β-Si3N4(0001) with 6.0 NH2/nm² and 6.0 NH/nm², band of the rock of NH2 bonded to Si (one mode per cell) at the reacting site before the step N-H* + N-HfCl3* → (N)2HfCl2* + HCl (earlier: HfCl4 binds at N-H and loses Cl as HCl), slab model with a cell area of 1.5 nm² by rev-vdW-DF2 (remark: such values missed their lab check in r2SCAN+rVV10; less sure, as it couples to atoms that were held) => harmonic wavenumber 800 cm-1
aqueous-phase scission of the silicon–oxygen bond in SiF3-OSi(OH)3 (a molecular model for SiO2) by HF, microsolvated with 1 extra explicit H₂O, c(etchant) = 1 mol L⁻¹, associative mechanism, an alternative to the lowest path found by LC-ωPBE-D3(BJ)/SMD//B3LYP-D4 (remark: this method missed its lab check; a structure keeps a stray imaginary mode) => Gibbs energy barrier at 25 °C (largest rise from the reactants or any minimum reached first) 51.3 kJ/mol
hexagonal lanthanum(III) oxide (P-3m1), nearest-neighbor N_O–Si_La pair, minimum-energy configuration at every charge state by DFT-HSE06 (remark: not checked against measurements) => relaxation volume (charge 0) -1.5 Å³, slope of the formation energy with tensile biaxial strain in the (001) plane (charge 0) 212 meV/%, slope of the formation energy with tensile strain under uniaxial stress along [100] (charge 0, minimum over orientations) 27 meV/%, slope of the formation energy with tensile strain under uniaxial stress along [100] (charge 0, maximum over orientations) 40 meV/%
amorphous In-Ga-Zn oxide (In:Ga:Zn = 3:1:1), O atom (bonded to 3 In; 3.28 Å from the defect) at an O vacancy (charge 0; the missing O was bonded to 2 In and 1 Ga; nearest metals In at 1.6 Å, Ga at 1.7 Å, In at 2.2 Å, In at 3.1 Å and Zn at 3.5 Å) by DFT-r2SCAN (remark: such values missed their lab check; a learned potential made the glass) => quadrupole coupling C_Q of ¹⁷O 4.21 MHz, field-gradient asymmetry η 0.60
solid Os(C9H12)(C6H10)(CO) (C9H12 has SMILES C1=CC2CC=CC(C1)C2, C6H10 has SMILES C=C(C)C(=C)C), hypothetical molecular crystal, P-1, primitive cell containing 2 f.u., structure prototype: the Ru analog by r²SCAN-D4//rev-vdW-DF2 (remark: the same calculation in rev-vdW-DF2 missed its lab check on differences between like compounds) => static sublimation energy (no vibrations) 100.2 kJ/mol, sublimation enthalpy at 298 K 96.1 kJ/mol, D4 dispersion part of the static sublimation energy 69.5 kJ/mol
4H-silicon carbide, nearest-neighbor Cl_C–Ti_Si pair, 4H polytype, charge +2, spin 1/2, on the quasi-cubic site of C and the quasi-cubic site of Si, about Cs symmetry, nucleus: C with 4 Si at 1.86 to 1.89 Å, 4.02 Å from the atom with the most spin, mean of 2 alike by DD-PBE0 on HSE06 geometries => isotropic ¹³C hyperfine coupling a 15.1 MHz, axial ¹³C hyperfine coupling b (A∥ = a + 2b) 1.04 MHz, net spin on the atom (in its Voronoi cell) 0.011 electrons
W adatom on Ta(100) by r²SCAN+rVV10 (remark: this method missed its lab check on metal adatoms) => adsorption energy from the free atom (negative if bound) -7.321 eV
a single In adatom on monolayer 1T-SnS2 by transition-state theory on r²SCAN+rVV10 (remark: this method missed its lab check on barriers; may depend on the cell and k-mesh; only a scale, as the barrier is under 3 kT) => rate per path of hopping in the easiest direction (250 °C) 7.2e+10 s⁻¹, rate per path of hopping in the easiest direction (400 °C) 1.4e+11 s⁻¹
clean (0001) facet of α-Al2O3, reaction AlCl3(py)* + 3 H* (on O) → Al vacancy holding 3 H + AlCl3(py)(g) (py = pyridine) at a top Al atom (originally bonded to 3 O), in-plane supercell area: 1.37 nm2 by ωB97M-V//r²SCAN+rVV10 (remark: not checked against measurements; a state may be metastable) => desorption energy of the etch product 2.72 eV
rutile SnO2 (P42/mnm), N on O's site next to N on O's site, charge 0, spin 1, about C2h symmetry, nucleus: O with 3 Sn at 2.06 to 2.08 Å, 2.92 Å from the atom with the most spin, mean of 4 alike by PBEsol on HSE06 geometries => isotropic ¹⁷O hyperfine coupling a -0.51 MHz, axial ¹⁷O hyperfine coupling b (A∥ = a + 2b) -2.73 MHz, quadrupole coupling eQVzz/h of ¹⁷O 5.96 MHz, net spin on the atom (in its Voronoi cell) 0.035 electrons
amorphous In-Zn oxide (In:Zn = 1:1), In atom (bonded to 5 O; 2.67 Å from the defect) at interstitial H (charge -1; as H on metal; nearest metals In at 1.8 Å, In at 2.7 Å, Zn at 2.9 Å, In at 2.9 Å and Zn at 3.5 Å) by HSE06 on r²SCAN geometries (remark: such values missed their lab check, which had only other elements; a learned potential made the glass; the structure isn't a minimum in HSE06; usually not the lowest form at this charge) => quadrupole coupling C_Q of ¹¹⁵In -237 MHz
amorphous SiO2 with 1.4 free OH per nm², etch step (*O)3Si(OH) + HF(g) + H2O(g) → (*O)3SiF + H2O(g) + H2O(g) (HF replacing OH, with H2O as the proton's relay), at the Si that starts bonded to O at 1.62, O at 1.63, O at 1.65 and O at 1.66 Å, whose 1.62 Å bond breaks, 1.45 nm² cell by transition-state theory on r²SCAN+rVV10 (remark: this method missed its lab check on barriers; one patch of a glass that a learned potential made; one site of one small amorphous model; the products lie above the transition state; the surface is metastable, as it has a lower form) => log10 of the rate constant of crossing the barrier in s⁻¹ (from the adsorbed state, 25 °C) 1.4, log10 of the rate constant of crossing the barrier in s⁻¹ (from the adsorbed state, 250 °C) 5.6, log10 of the rate constant of crossing the barrier in s⁻¹ (from the adsorbed state, 600 °C) 7.8
germanium (100)-(2×1) surface with one OH group and one hydrogen atom per dimer and the groups lined up on one side of the row, band of the bend of OH bonded to Ge (2 modes per cell) at the reacting site after the step O-H* + MoO2Cl2 → O-MoO2Cl* + HCl, slab model with a cell area of 1.3 nm² by r²SCAN+rVV10 (remark: not checked against measurements; the product may have lower forms) => infrared intensity (per cell, field normal to the surface) 21 km/mol
bare (0001)-oriented Ru, band of the antisymmetric C-H stretch of CH3 bonded to N (2 modes per cell) at the reacting site before the step NMe2* + H* → HNMe2 (earlier: HNMe2 dissociates at a bond to H), slab model with a cell area of 1.0 nm² by r²SCAN+rVV10 (remark: not checked against measurements) => infrared intensity (per cell, field normal to the surface) 0.0 km/mol
amorphous indium gallium zinc oxide with an atomic ratio of In:Ga:Zn = 1:3:2, Zn atom (bonded to 4 O; 3.20 Å from the defect) at an O vacancy (charge +2; the missing O was bonded to 2 In and 1 Ga; nearest metals In at 2.2 Å, Ga at 2.8 Å, In at 3.0 Å, Zn at 3.2 Å and Ga at 3.3 Å) by HSE06 on r²SCAN geometries (remark: such values missed their lab check; a learned potential made the glass) => quadrupole coupling C_Q of ⁶⁷Zn 31.0 MHz
clean C54-TiSi2(001) slab, F atom (bonded to Ti of the surface) of reacted CF2 (split into CF (on Si and Ti) and F (on Ti)), adsorbed at a surface density of 0.64 × 10¹⁴ per cm² by PBEsol ΔSCF on r²SCAN+rVV10 geometries (remark: its lab check passed, but had no case like this; the thin slab distorts; the surface is metastable, as it has a lower form; other products may be lower) => core-level F 1s binding energy (from the Fermi level, calibrated to one measured line) 683.83 eV
amorphous indium gallium zinc oxide with an atomic ratio of In:Ga:Zn = 10:1:1, O atom (bonded to 3 In and 1 Zn; 2.59 Å from the defect) at an O vacancy (charge 0; the missing O was bonded to 4 In; nearest metals In at 1.5 Å, In at 1.9 Å, In at 2.4 Å, In at 2.6 Å and In at 3.7 Å) by LAK on r²SCAN geometries (remark: such values missed their lab check; a learned potential made the glass; includes a lasting rearrangement of the glass) => quadrupole coupling C_Q of ¹⁷O -2.58 MHz
free-standing wurtzite (P6_3mc) GaN(0001) slab with 6 cation layers, 2×2 cell, adsorbates: OH⁻ (positive face) and H⁺ (negative face), coverage 1 per 35 Å² on each face by r²SCAN+rVV10 (remark: not checked against measurements; without spin, though a triplet is lower in r2SCAN+rVV10; it may have no barrier to the lower form; only metastable) => mean cation Bader charge in cation layer 1 (counted from the polarization's positive face) 1.43 e, mean cation Bader charge in cation layer 2 (counted from the polarization's positive face) 1.61 e, mean cation Bader charge in cation layer 3 (counted from the polarization's positive face) 1.63 e, mean cation Bader charge in cation layer 4 (counted from the polarization's positive face) 1.63 e, mean cation Bader charge in cation layer 5 (counted from the polarization's positive face) 1.63 e, mean cation Bader charge in cation layer 6 (counted from the polarization's positive face) 1.65 e
c-boron arsenide, H_i, C3v-symmetric defect, net charge 0 by DFT-r2SCAN => bond length H-B (at the defect, 64-site cell, one k-point) 1.208 Å, net spin moment 1 μB
RuF5* dissociation to RuF4* + F* on the Ru/Si termination of CsCl-type RuSi(110), H-precovered at 10.3 nm⁻², periodic surface cell of 0.97 square nanometres by optB88-vdW//rev-vdW-DF2 (remark: the same calculation in rev-vdW-DF2 missed its lab check on clean surfaces' barriers; the barrier may be far too high, as the path may not begin at the reactant's lowest pose; the layer rearranges into a higher form than its reference, and a lower one may exist; the barrier may be far too high, as the top wasn't joined to the reactant; no saddle, as the path falls straight to the products) => energy of the proposed path's top relative to the gas-phase reactant -4.01 eV
Zn-Zr co-doped h-BN-like AlN (16.7% Zn, 16.7% Zr of cation sites), constrained to be planar, film constrained in plane to the (0001) net of the wurtzite phase, equibiaxial strain -3%, alloy modeled by one Al32Zn8Zr8N48 SQS by HSE06 on r²SCAN+rVV10 geometries (remark: not checked against measurements) => highest filled level relative to the wurtzite film's (aligned at the anions) 0.19 eV, lowest empty level relative to the wurtzite film's (aligned at the anions) 0.20 eV
niobium trialuminide (NbAl3) (I4/mmm), Fe_Al, lowest of the nonequivalent sites, elemental-reference or zero-vacancy-energy bounds for the rich limits, equilibrium with other compounds disregarded by RPBE on r²SCAN geometries (remark: not checked against measurements) => solution energy (Nb-rich, Fe from bulk Fe) 0.57 eV, solution energy (Al-rich, Fe from bulk Fe) 1.12 eV
clean Cu2O(111), Cl atom (in C3H7Cl2Si; bonded to Si) of reacted Si(nPr)Cl3 (split into C3H7Cl2Si (on Cu and O) and Cl (on Cu)), adsorbed at a surface density of 0.81 × 10¹⁴ per cm² by HSE06 ΔSCF on r²SCAN+rVV10 geometries (remark: its lab check passed, but had no case like this; another termination may be more stable; the surface is metastable, as it has a lower form; includes a rearrangement of the slab; other products may be lower) => core-level Cl 2p3/2 binding energy (from the vacuum level of the adsorbate-free surface, calibrated to one measured line) 205.33 eV
a-In-Ga-O (cation ratio In:Ga = 1:2), O atom (neighbours Ga at 1.85 Å (which has 4 O), Ga at 1.90 Å (5 O), In at 2.13 Å (6 O)), undefected host, quenched structure no. 6, broadening width 1 eV, energies corrected to reproduce the experimental peak in ZnO by r²SCAN with half a core hole (remark: such values missed their lab check; a learned potential made the glass) => onset of the O K-edge absorption (where the cross-section reaches 0.25 Mb) 532.57 eV, centroid of the O K-edge absorption (over 528 to 548 eV) 539.00 eV, peak energy of the O K-edge absorption (1st of 2 peaks) 534.5 eV, peak energy of the O K-edge absorption (2nd of 2 peaks) 538.5 eV